WCo (space group R-3m) by r²SCAN → electronic density of states at the Fermi level N(EF) 0.75 per eV per atom
HgPtPu (space group Cmcm) by r²SCAN → electronic density of states at the Fermi level N(EF) 0.64 per eV per atom
Zn4Ag3MgSr2 (space group P-4m2) by r²SCAN → electronic density of states at the Fermi level N(EF) 0.56 per eV per atom
MoCr3Se8 (space group Pm) by r2SCAN+rVV10 → electronic density of states at the Fermi level N(EF) 0.10 per eV per atom